Si(100)-(2×1), with one H on each dimer atom, surface Si atom (bonded to 2 Si, and to O and Cl of the adsorbate; 0.6 Å above the adsorbate-free surface's top heavy atom) beside intact adsorbed MoOCl4, coverage 0.85 per nm²
functional: r2SCAN+rVV10
remark: partly dissociated, with a bond stretched by over 18%; at best metastable, as a reacted form is lower; a bond of the surface opens
bond length d(Si-Si): 2.39 angstrom
distance from surface Si to the bonded O atom of the adsorbate: 1.67 angstrom
distance from surface Si to the bonded Cl atom of the adsorbate: 2.15 angstrom

(2×1)-reconstructed Si₀.₅Ge₀.₅(100) with each dimer atom capped by a single H, surface Si atom (bonded to 2 Si and Ge, and to Al of the adsorbate; level with the adsorbate-free surface's top heavy atom) beside the adsorbed product of the step Si-H* + AlMe2(OiPr) → Si-AlMe(OiPr)* + CH4, θ = 0.82 nm⁻²
functional: r2SCAN+rVV10
remark: one random arrangement of the alloy; the product may have lower forms
bond length d(Si-Si): 2.36 angstrom
Si-Ge bond distance: 2.47 angstrom
distance from surface Si to the bonded Al atom of the adsorbate: 2.45 angstrom